Simulation summary

- amorphous In-Ga-Zn oxide (In:Ga:Zn = 1:2:1), O atom (bonded to 3 In and 1 Zn; 2.86 Å from the defect) at interstitial H (charge -1; as H on metal; nearest metals Zn at 1.6 Å, In at 1.9 Å, Ga at 2.8 Å, In at 2.9 Å and In at 2.9 Å): r2SCAN meta-GGA (remark: not checked against measurements; a learned potential made the glass; usually not the lowest form at this charge; without the cell's charged background, about 0.2 eV higher per unit of positive charge; with the core hole its sign may differ) initial-state O 1s core-level binding energy shift relative to the O average in the defect-free film -0.21 eV, initial-state ΔBE(O 1s) vs. the same atom without the defect 0.13 eV
- amorphous indium-gallium oxide (1:2 In:Ga), O atom (bonded to 2 In and 2 Ga; 3.31 Å from the defect) at interstitial H (charge +1; as a hydroxyl; nearest metals Ga at 2.4 Å, In at 2.5 Å, Ga at 2.6 Å, In at 2.7 Å and Ga at 2.8 Å): r2SCAN meta-GGA (remark: not checked against measurements; a learned potential made the glass; without the cell's charged background, about 0.2 eV higher per unit of positive charge; with the core hole its sign may differ) initial-state O 1s core-level binding energy shift relative to the O average in the defect-free film 0.32 eV, initial-state ΔBE(O 1s) vs. the same atom without the defect 0.12 eV
- amorphous In-Ga-Zn oxide (In:Ga:Zn = 2:1:2), O atom (bonded to 1 In, 1 Ga and 1 Zn; 3.31 Å from the defect) at an O vacancy holding one H (charge +1; as H on metal; the missing O was bonded to 1 In, 1 Ga and 2 Zn; nearest metals Zn at 2.0 Å, Zn at 2.0 Å, Ga at 2.2 Å, In at 2.9 Å and Zn at 3.1 Å): r2SCAN meta-GGA (remark: not checked against measurements; a learned potential made the glass; includes a lasting rearrangement of the glass; without the cell's charged background, about 0.2 eV higher per unit of positive charge; with the core hole its sign may differ) initial-state O 1s core-level binding energy shift relative to the O average in the defect-free film 0.43 eV, initial-state ΔBE(O 1s) vs. the same atom without the defect 0.51 eV
- a-InGaZnO4, O atom (bonded to 1 In, 1 Ga and 1 Zn; 2.55 Å from the defect) at an O vacancy holding one H (charge -1; as H on metal; the missing O was bonded to 1 Ga and 2 Zn; nearest metals Zn at 1.9 Å, Ga at 2.0 Å, Zn at 2.1 Å, Ga at 2.6 Å and Zn at 2.9 Å): r2SCAN meta-GGA (remark: not checked against measurements; a learned potential made the glass; metals trap two of the electrons, and in HSE06 such forms are almost never as stable as charge +1; includes a lasting rearrangement of the glass; without the cell's charged background, about 0.2 eV higher per unit of positive charge; with the core hole its sign may differ) initial-state O 1s core-level binding energy shift relative to the O average in the defect-free film -0.18 eV, initial-state ΔBE(O 1s) vs. the same atom without the defect 0.06 eV
- a-In2O3, O atom (bonded to 4 In; 3.88 Å from the defect) at interstitial H (charge +1; as a hydroxyl; nearest metals In at 2.5 Å, In at 2.6 Å, In at 2.7 Å, In at 2.7 Å and In at 2.7 Å): r2SCAN meta-GGA (remark: not checked against measurements; a learned potential made the glass; without the cell's charged background, about 0.2 eV higher per unit of positive charge; with the core hole its sign may differ) initial-state O 1s core-level binding energy shift relative to the O average in the defect-free film 0.26 eV, initial-state ΔBE(O 1s) vs. the same atom without the defect 0.16 eV
- amorphous Ga2O3, O atom (bonded to 3 Ga; 3.88 Å from the defect) at interstitial H (charge -1; as H on metal; nearest metals Ga at 1.6 Å, Ga at 2.2 Å, Ga at 2.5 Å, Ga at 2.6 Å and Ga at 3.2 Å): r2SCAN meta-GGA (remark: not checked against measurements; a learned potential made the glass; usually not the lowest form at this charge; includes a lasting rearrangement of the glass; without the cell's charged background, about 0.2 eV higher per unit of positive charge; with the core hole its sign may differ) initial-state O 1s core-level binding energy shift relative to the O average in the defect-free film 0.05 eV, initial-state ΔBE(O 1s) vs. the same atom without the defect -0.03 eV
- non-crystalline In–Ga–Zn oxide with [In]:[Ga]:[Zn] = 1:4:1, O atom (neighbours Ga at 1.82 Å (which has 4 O), Ga at 1.89 Å (4 O), Zn at 2.01 Å (5 O); 3.13 Å from the defect) at an O vacancy holding one H (charge +1; as H on metal; the missing O was bonded to 3 Ga; nearest metals Ga at 1.8 Å, Ga at 2.3 Å, Ga at 2.8 Å, Ga at 3.0 Å and Ga at 3.1 Å): r2SCAN meta-GGA (remark: not checked against measurements; a learned potential made the glass; without the cell's charged background, about 0.2 eV higher per unit of positive charge; with the core hole its sign may differ) initial-state O 1s core-level binding energy shift relative to the O average in the defect-free film -0.24 eV, initial-state ΔBE(O 1s) vs. the same atom without the defect -0.21 eV
- non-crystalline In–Ga–Zn oxide with [In]:[Ga]:[Zn] = 3:1:1, O atom (of a hydroxyl; neighbours Zn at 2.01 Å (which has 4 O), In at 2.13 Å (6 O), In at 2.63 Å (5 O); H at 0.973 Å; 0.97 Å from the defect) at interstitial H (charge -1; as a hydroxyl; nearest metals In at 2.5 Å, Zn at 2.7 Å, In at 2.7 Å, In at 2.8 Å and In at 3.1 Å): r2SCAN meta-GGA (remark: not checked against measurements; a learned potential made the glass; it may ionize in a larger cell; metals trap two of the electrons, and in HSE06 such forms are almost never as stable as charge +1; includes a lasting rearrangement of the glass; without the cell's charged background, about 0.2 eV higher per unit of positive charge; with the core hole its sign may differ) initial-state O 1s core-level binding energy shift relative to the O average in the defect-free film 0.26 eV, initial-state ΔBE(O 1s) vs. the same atom without the defect 0.23 eV
- amorphous indium-zinc oxide (1:3 In:Zn), O atom (neighbours Zn at 2.00 Å (which has 5 O), In at 2.03 Å (5 O), In at 2.05 Å (4 O); 2.31 Å from the defect) at an O vacancy (charge +2; the missing O was bonded to 2 In and 2 Zn; nearest metals In at 2.1 Å, Zn at 2.6 Å, Zn at 2.6 Å, In at 2.7 Å and Zn at 3.2 Å): r2SCAN meta-GGA (remark: not checked against measurements; a learned potential made the glass; includes a lasting rearrangement of the glass; without the cell's charged background, about 0.2 eV higher per unit of positive charge; with the core hole its sign may differ) initial-state O 1s core-level binding energy shift relative to the O average in the defect-free film 0.46 eV, initial-state ΔBE(O 1s) vs. the same atom without the defect 0.44 eV
- amorphous In-Ga-Zn oxide (In:Ga:Zn = 2:1:1), O atom (neighbours Ga at 1.87 Å (which has 5 O), In at 2.06 Å (6 O), In at 2.10 Å (5 O)), defect-free, quenched sample 3: r2SCAN meta-GGA (remark: not checked against measurements; a learned potential made the glass) initial-state O 1s core-level binding energy shift relative to the O average in the defect-free film -0.32 eV
- amorphous In-Ga-Zn oxide (In:Ga:Zn = 5:1:6), O atom (bonded to 2 In and 1 Zn; 3.10 Å from the defect) at an O vacancy holding one H (charge -1; as H on metal; the missing O was bonded to 3 In; nearest metals In at 1.9 Å, In at 2.2 Å, In at 2.4 Å, In at 2.5 Å and Ga at 3.6 Å): r2SCAN meta-GGA (remark: not checked against measurements; a learned potential made the glass; it may ionize in a larger cell; metals trap two of the electrons, and in HSE06 such forms are almost never as stable as charge +1; includes a lasting rearrangement of the glass; without the cell's charged background, about 0.2 eV higher per unit of positive charge; with the core hole its sign may differ) initial-state O 1s core-level binding energy shift relative to the O average in the defect-free film -0.42 eV, initial-state ΔBE(O 1s) vs. the same atom without the defect 0.04 eV
- amorphous gallium-zinc oxide (1:5 Ga:Zn), O atom (bonded to 1 Ga and 3 Zn; to 1 Ga and 2 Zn without the defect; 3.23 Å from the defect) at interstitial H (charge -1; as H on metal; nearest metals Zn at 1.6 Å, Zn at 2.7 Å, Zn at 2.8 Å, Zn at 3.0 Å and Zn at 3.2 Å): r2SCAN meta-GGA (remark: not checked against measurements; a learned potential made the glass; usually not the lowest form at this charge; includes a lasting rearrangement of the glass; without the cell's charged background, about 0.2 eV higher per unit of positive charge; with the core hole its sign may differ) initial-state O 1s core-level binding energy shift relative to the O average in the defect-free film -0.21 eV, initial-state ΔBE(O 1s) vs. the same atom without the defect 0.08 eV